First-principles data

When KGeI3 [R3m] is calculated with r2SCAN meta-GGA, the calculated band-gap energy is 1.18 eV.

We ran rev-vdW-DF2 on B2Te5 [I4/m] and found that its calculated band-gap energy is 0.66 eV.

We ran DFT-LDA on K4Ag2AsBi [Amm2] (+3% biaxial strain in the (001) plane, other dimensions held) and found that its calculated band-gap energy is 0.75 eV.

We ran HSE06@PBE on Au2O3 [Fdd2] and found that its calculated band-gap energy is 2.42 eV.

When CsCl-type LiAg (+2% uniaxial strain along [110], other dimensions held) is calculated with GGA-PBE, the calculated band-gap energy is 0.00 eV.

We ran vdW-DF-cx on NbReSTe3 [P3m1] and found that its calculated band-gap energy is 0.00 eV.

When Si2CN4 [Aea2] is calculated with SCAN, the calculated band-gap energy is 4.89 eV.

We ran GGA-PBEsol on Ti2Hf3Nb2C7 [Imm2] and found that its calculated band-gap energy is 0.00 eV.